DFT results

- trigonal Sr3CrV2O9 (P-3m1): r²SCAN+U colour CIELAB (L*) 61, colour CIELAB (a*) -13, colour CIELAB (b*) 12, colour CIELAB (C*) 18
- tetragonal HfFe2Si2 (I4/mmm): r²SCAN colour CIELAB (L*) 79, colour CIELAB (a*) 0.00, colour CIELAB (b*) 8, colour CIELAB (C*) 8